inward diffusion of N at the Ru(10-10) surface, 1.4 N atoms/nm², from its most stable site up to 2.15 Å deep to that 2.15 to 4.3 Å deep by rev-vdW-DF2 => overall energy barrier without zero-point correction 2.22 eV, zero-point energy correction to the barrier 0.01 eV, pre-exp. factor (300 °C) 4.5e+12 s⁻¹
H₃O⁺-mediated Ga–As bond hydrolysis in Ga(OH)₂(H₂O)–AsH₂ (GaAs cluster model) in aqueous solution, no further explicit waters, etchant at 1 mol/L, hydrolysis by B3LYP-D4/C-PCM (remark: this method missed its lab check; the metal has fewer neighbors than in many solids, so may react far more easily than its film; the metal may hold too few waters; with so few waters the separated reactants lie too high, so the etchant seems too reactive; ωB97M-V's barriers on metals are below measured ones) => Gibbs free energy rise ΔG (25 °C, between the two barrier-defining points of ωB97M-V) 76.7 kJ mol⁻¹
wurtzite ZnO (P63mc), interstitial Li, charge +1, no free-carrier scattering, 1e20 defects/cm³ by PBEsol (partly with r2SCAN force constants) + T-matrix and Boltzmann transport (remark: the same calculation in r2SCAN missed its lab check on dopants that give free carriers; the defect's scattering is probably a little low) => average phonon-defect scattering rate at 1.5 THz 1.3 ns⁻¹, average phonon-defect scattering rate at 2 THz 5.9 ns⁻¹, average phonon-defect scattering rate at 3 THz 51 ns⁻¹, average phonon-defect scattering rate at 4 THz 61 ns⁻¹
amorphous gallium zinc oxide (Ga:Zn = 1:5 in atomic ratio) with interstitial hydrogen, model 1 (150 atoms/cell) by r2SCAN + transition-state theory (remark: a learned potential made the glass; not checked against measurements) => hydrogen/deuterium diffusion coefficient ratio, D_H/D_D, at 100 °C 2.0, hydrogen/deuterium diffusion coefficient ratio, D_H/D_D, at 200 °C 1.7, hydrogen/deuterium diffusion coefficient ratio, D_H/D_D, at 300 °C 1.6, hydrogen/deuterium diffusion coefficient ratio, D_H/D_D, at 400 °C 1.5
a shorted capacitor of polar (Pca21) Hf0.5Zr0.5O2 (111) between Rh(111) electrodes, 8 cation planes thick, ordered alloy, fcc Rh strained to fit the film, abrupt single-domain model, polarization counted from cubic fluorite, at the interface that the polarization points away from by r2SCAN+rVV10 (remark: not checked against measurements) => Hf(film)–Rh(electrode) contacts per unit interface area 15.5 per nm², shortest contact distance between film Hf and electrode Rh atoms 2.94 Å, avg. contact length, film Hf to electrode Rh 3.39 Å
hydroxylated anatase TiO₂ (001) facet with 4.7 singly coordinated OH groups per nm², Ti atom (in C6H18N3Ti; bonded to 3 N, and to O of the surface) of the adsorbed product of the step O-H* + Ti(NMe2)4 → O-Ti(NMe2)3* + HNMe2, coverage = 0.78/nm2 by r2SCAN on r2SCAN+rVV10 geometries (remark: the real surface's full reconstruction is left out; the product may have lower forms) => Bader effective charge of titanium in the ground state 2.04 e, Ti Bader charge (core-hole state, incl. hole charge) 1.78 e, adsorbate Bader electron gain in the core-hole state (overstates charge transfer) 0.19
adsorbate-free Cu(111), Si atom (in C3H9Si; bonded to 3 C, and to 2 Cu of the surface) of the adsorbed product of the step SiMe3(NMe2) → SiMe3* + NMe2*, coverage = 1.14/nm2 by PBEsol ΔSCF on r2SCAN+rVV10 geometries (remark: not checked against measurements; the product may have lower forms) => core-level Si 2p3/2 binding-energy shift (relative to Si bonded to N and 3 C in gaseous SiMe3(NMe2), after adding the adsorbate-free surface's work function) -1.31 eV
amorphous InGaZnO₄, In atom (neighbours O at 2.02, 2.08, 2.13, 2.25 and 2.30 Å; nearest metal Zn at 2.98 Å; 5.04 Å from the defect) at an O vacancy (charge +1; the missing O was bonded to 1 In, 1 Ga and 1 Zn; nearest metals Ga at 1.9 Å, Zn at 2.3 Å, In at 2.5 Å, Zn at 3.2 Å and In at 3.4 Å) by HSE06 on r2SCAN geometries (remark: not checked against measurements; a learned potential made the glass; it may ionize in a larger cell; this method's Ga and In couplings were 30 to 70% too small in two measured radicals; the isotropic part lacks core polarization; this form is never the stable one in HSE06) => isotropic hyperfine constant A_iso of ¹¹⁵In 258 MHz, weakest principal hyperfine coupling to the indium-115 nucleus 253 MHz, principal value of A(¹¹⁵In) with the second-largest magnitude 253 MHz, largest-magnitude eigenvalue of the In-115 hyperfine matrix 267 MHz
hydrogenated amorphous silicon carbonitride (SiCN:H) with 39% H (modelled as Si36N22C28H54), reaction Si-CH3 + H2S → Si-SH + CH4 of one molecule with one Si-CH3 bond, at one 1.87 Å bond picked for a low transition state, with the attacked Si bonded to 1 N and 3 C, and the leaving C to 3 H and 1 Si at angles of 111°, 111° and 112° to the bond by transition-state theory on r2SCAN+rVV10 (remark: not checked against measurements; the glass is a bond-switching model; may be several orders of magnitude too high; the highest of 2 saddles; a higher saddle may lie on the way; no tunnelling or back reaction) => log10 of the rate constant in s⁻¹ from the pre-reaction complex at 25 °C -13.6, log10 of the number of reactions per bond per second at 25 °C when equilibrated with the gas at 1 bar -16.6
SiH4 adsorbed on bare amorphous HfO2, coverage 0.84 per nm², intact by HSE06-D3//r2SCAN+rVV10 (remark: not checked against measurements; one small patch, and a learned potential made the glass; at best metastable, as a reacted form is lower in r2SCAN+rVV10) => binding energy to the surface (negative if bound) -1.04 eV
the gas-phase reaction Ni(C2Me2)(CO)3 → Ni(C2Me2)(CO)2 + CO, C2Me2: 2-butyne by PBE0-D3(BJ) (remark: this method missed its lab check) => reaction enthalpy for bond cleavage at 298 K 41.5 kJ mol⁻¹, ΔrS(298 K, 1 bar) 132 J/(mol K)
amorphous In-Ga-Zn-O (In:Ga:Zn = 5:1:6), Zn atom (bonded to 4 O; 3.45 Å from the defect) at an O vacancy holding one H (charge -1; as H on metal; the missing O was bonded to 1 In and 3 Zn; nearest metals Zn at 1.6 Å, Zn at 1.8 Å, In at 2.0 Å, Zn at 2.2 Å and Zn at 3.1 Å) by DFT-r2SCAN (remark: such values missed their lab check; a learned potential made the glass; it may ionize in a larger cell; metals trap two of the electrons, and in HSE06 such forms are almost never as stable as charge +1; the sign means little, as η is near 1) => ⁶⁷Zn quadrupolar coupling constant C_Q -11.9 MHz, asymmetry parameter η of the electric field gradient tensor 0.98